DFT-HSE06 predicts that Ca3Y3N5 in P-1, #2 has a theoretical band gap of 0.75 eV. DFT-HSE06 gives NaTl5Br6 in C2/m, #12 a theoretical least direct gap of 3.10 eV, a theoretical band gap with spin-orbit coupling of 2.81 eV and a theoretical least direct gap with spin-orbit coupling of 2.86 eV. DFT-HSE06 predicts that C19H15N3O3 in P-1, #2 has a theoretical band gap of 3.23 eV. DFT-r2SCAN predicts that NbRh6Pt2 in C2/m has a formation energy of -0.28 eV per atom. r2SCAN+rVV10 predicts that Sb2Se in P-3m1, #164 has an interband ε2 (0.5 eV) of 30, an interband ε2 (0.75 eV) of 28, an interband ε2 (1 eV) of 22, an interband ε2 (1.25 eV) of 20, an interband ε2 (1.5 eV) of 24 and an interband ε2 (2 eV) of 37. r2SCAN + spin-orbit coupling predicts that MgMnO2 in R-3m has a magnetic anisotropy constant of 0.055 MJ/m³ and a magnetic anisotropy energy of 0.014 meV per magnetic atom. r2SCAN+U predicts that TiV3Sb2(PO4)6 in P1, #1 has a volume of 13.2 Å³ per atom. r2SCAN+rVV10 predicts that K3AcPu2Te6 in C2/m, #12 has a volume of 38.0 Å³ per atom. DFT-r2SCAN predicts that NiCuGaAl in F-43m, #216 has a volume of 12.3 Å³ per atom. DFT-r2SCAN predicts that MoCr2MnAl2 in P4mm, #99 has an absorption of a small sphere in water (400 to 700 nm) of 9.8 μm²/μm³ and an absorption of a small sphere in water (700 to 1350 nm) of 3.6 μm²/μm³. r2SCAN+rVV10 shifted to the HSE06 gap gives RbLaSe4 in P4/nbm, #125 a refractive index at long wavelengths of 2.49, an electronic permittivity of 6.20, a refractive index at 589 nm of 2.73, a birefringence at long wavelengths of 0.456, a birefringence at 589 nm of 0.618 and an onset of direct absorption at 1 per μm of 2.39 eV. r2SCAN+rVV10 gives Ca2LaInTe4 in P2/m an elastic constant (C44) of 31.1 GPa, an elastic constant (C55) of 33.0 GPa, an elastic constant (C66) of 20.8 GPa, an elastic constant (C15) of -17.0 GPa, an elastic constant (C25) of 11.7 GPa and an elastic constant (C35) of -0.5 GPa. DFT-r2SCAN gives CaLa3O4Se3 in Amm2, #38 a field gradient Vzz (Ca) of 3.26 ×10²¹ V/m², a field gradient's asymmetry (Ca) of 0.71, a quadrupole coupling size (Ca) of 3.22 MHz and a highest NQR line (Ca) of 0.653 MHz. DFT-r2SCAN predicts that In2Ga7 in P-31m has a unscreened plasma energy of free electrons of 9.49 eV, a least unscreened plasma energy over polarisations of 8.68 eV, a lowest plasmon of 12.89 eV, a plasmonic quality −ε1/ε2 at 633 nm of 0.64, a sunlight absorbed by an opaque piece of 16 % and a daylight through a 10 nm film of 8 %. DFT-r2SCAN gives GaAl2CrS6 in C2/c, #15 a nearest neighbours (Al–S) of 2.23 Å, a nearest neighbours (Cr–S) of 2.40 Å and a nearest neighbours (Ga–S) of 2.40 Å. DFT-r2SCAN gives AuInS2 in P6_3/mmc, #194 a field gradient Vzz (In) of 2.34 ×10²¹ V/m², a field gradient's asymmetry (In) of 0.00, a quadrupole coupling size (In) of 43.7 MHz, a highest NQR line (In) of 7.28 MHz, a field gradient Vzz (S) of 4.25 ×10²¹ V/m² and a field gradient's asymmetry (S) of 0.00. r2SCAN+U gives Ba2CrO3Cl in P4/nmm, #129 an electron effective mass of 0.76 electron masses. DFT-HSE06 gives BaPoO3 in P2_1/m, #11 a theoretical least direct gap of 2.35 eV, a theoretical band gap with spin-orbit coupling of 2.18 eV and a theoretical least direct gap with spin-orbit coupling of 2.19 eV. DFT-r2SCAN predicts that Ca3RhZn8 in R3m, #160 has a mean Bader basin volume (Ca) of 13.5 Å³, a mean Bader basin volume (Rh) of 23.3 Å³ and a mean Bader basin volume (Zn) of 18.3 Å³. DFT-r2SCAN predicts that lithium copper vanadate (LiCuVO4) in Imma, #74 has an elastic constant (C44) of 45.2 GPa, an elastic constant (C55) of 57.1 GPa and an elastic constant (C66) of 59.0 GPa. DFT-r2SCAN predicts that LaScCu2Sn2 in P-3m1 has a quadrupole coupling size (Sc) of 0.602 MHz, a highest NQR line (Sc) of 0.129 MHz, a field gradient Vzz (Cu) of 1.63 ×10²¹ V/m², a field gradient's asymmetry (Cu) of 0.00, a quadrupole coupling size (Cu) of 8.69 MHz and a highest NQR line (Cu) of 4.34 MHz. DFT-r2SCAN gives TiNiPd6 in P4/mmm, #123 a mean Bader basin volume (Ti) of 9.4 Å³, a mean Bader basin volume (Ni) of 11.5 Å³ and a mean Bader basin volume (Pd) of 15.8 Å³. r2SCAN+rVV10 gives WO(P2O7) in Pnma, #62 a hole mass (along b) of 5.3 m_e, a hole mass (along a) of 8.9 m_e and a hole mass (along c) of 15 m_e. DFT-r2SCAN gives NbFe5 in F-43m, #216 a wavelength (dip in reflectance) of 470 nm and a reflectance (dip in reflectance) of 49 %.